Calculated properties

crystal & space group & case & functional & remark & result \\
\hline
monoclinic HfO2 & P21/c & Br on O's site, on the O site with 3 Hf neighbours at a mean 2.08 Å, net spin 1 μB at charge +2 and 0 μB at charge +1 & DD-r²SCAN & it has rearranged away from the named sites; one charge is never the lowest (negative U); the host also self-traps holes; such values missed their lab check & vertical photoionisation energy for hole release from charge state +2 2.54 eV \\
monoclinic InGaZnO₄ & P2/m, monoclinic & O vacancy, with an ordered cation distribution, O site with local environment 3 In + 1 Zn, mean neighbour distance 2.12 Å, net spin moment 1 μB when the charge is +1 and 0 μB when it is 0, in a metastable geometry when it is 0 & r2SCAN & one charge is never the lowest (negative U); such energies were too low in their lab check & vertical electron photoionization energy of the defect in charge state 0 1.41 eV; vertical optical emission energy, defect to valence band, charge 0 before capture 0.38 eV \\
α-quartz SiO₂ & - & native Si interstitial, N↑ − N↓ equivalent to 0 μB at q = +4 and 1 μB at q = +3, higher-lying local minimum at q = +3 & DD-r²SCAN & one charge is never the lowest (negative U); an unsure charge correction; such values missed their lab check & vertical electron photoionization energy of the defect in charge state +3 9.63 eV; vertical optical emission energy, defect to valence band, charge +3 before capture 0.95 eV \\
β-Ga₂O₃ & - & interstitial N, net magnetization 1 μB (q = +4), 0 μB (q = +3) & r2SCAN & the same atoms are lower as another defect; one charge would lose its carrier to a band; the host also self-traps holes; such energies were too low in their lab check & vertical photoionisation energy for hole release from charge state +4 1.43 eV \\